Crystal, Space group, System, Theory, Remark, (+1/+2) level relative to the valence band maximum [eV], (+1/+2) level's depth below the conduction band minimum [eV]
AlIn₃As₄, "P4̄3m, cubic", "Bi on the Al site, alloy with an ordered atomic arrangement", HSE06, "spin-orbit coupling matters here, and is left out; a charge may not be stable", 0.25, 0.78